HSE06 on r²SCAN+rVV10 geometries predicts that an M-phase (P21/c) ZrO2 (010) film with 6 layers of metal ions and vacuum on both sides (2 substitutional (NH)_O per 27 Å² of each surface) (remark: not checked against measurements; sensitive to the arrangement of H; the k-mesh can miss a band edge) has a two-surface average ionization energy (IE) of 6.51 eV, an average electron affinity (EA) of the top and bottom surfaces of 1.57 eV and a calculated energy gap (counting any surface states) of 4.9 eV.

one-shot HSE06 on r²SCAN+rVV10 orbitals and geometries gives an M-phase (P21/c) Hf0.5Zr0.5O2 (111) film with 6 layers of metal ions and vacuum on both sides (Hf planes alternating with Zr planes, no capping or adsorbates) (remark: this method missed its lab check; the k-mesh can miss a band edge) an IE from the bulk valence band edge (two-face mean) of 8.03 eV.